{"compound": "delafossite CuInO2", "space_group": "R-3m", "method": "an optimally tuned hybrid (PBE-based, with a spin-orbit correction)", "calculated excess of the least direct gap over the band gap, by the optimally tuned hybrid [eV]": 0.95}
{"compound": "BaTe2F10", "space_group": "C2/c", "method": "an optimally tuned hybrid (PBE-based, with a spin-orbit correction)", "calculated excess of the least direct gap over the band gap, by the optimally tuned hybrid [eV]": 0.14}
{"compound": "SrAgP", "space_group": "P63/mmc", "method": "an optimally tuned hybrid (PBE-based, with a spin-orbit correction)", "calculated excess of the least direct gap over the band gap, by the optimally tuned hybrid [eV]": 0.00}
{"compound": "Ag3Cu3P2S8", "space_group": "P1", "method": "an optimally tuned hybrid (PBE-based, with a spin-orbit correction)", "calculated excess of the least direct gap over the band gap, by the optimally tuned hybrid [eV]": 0.16}
{"compound": "NaScGe2O6", "space_group": "C2/c", "method": "an optimally tuned hybrid (PBE-based, with a spin-orbit correction)", "calculated excess of the least direct gap over the band gap, by the optimally tuned hybrid [eV]": 0.07}
{"compound": "AgZn2GaSe4", "space_group": "I-42m", "method": "an optimally tuned hybrid (PBE-based, with a spin-orbit correction)", "calculated excess of the least direct gap over the band gap, by the optimally tuned hybrid [eV]": 0.00}
{"compound": "KCaBr3", "space_group": "Pnma", "method": "an optimally tuned hybrid (PBE-based, with a spin-orbit correction)", "calculated excess of the least direct gap over the band gap, by the optimally tuned hybrid [eV]": 0.00}
{"compound": "La2Be2O5", "space_group": "C2/c", "method": "an optimally tuned hybrid (PBE-based, with a spin-orbit correction)", "calculated excess of the least direct gap over the band gap, by the optimally tuned hybrid [eV]": 0.02}